Calculated properties

formula & symmetry & theory & states at the Fermi level per eV per atom of its element (La 5d) & states at the Fermi level per eV per atom of its element (La 4f) & states at the Fermi level per eV per atom of its element (Ru 4d) & states at the Fermi level per eV per atom of its element (Cu 3d) \\
\hline
monoclinic La₂RuCu₃ & Cm & r2SCAN meta-GGA & 0.43 & 0.058 & 0.63 & 0.081 \\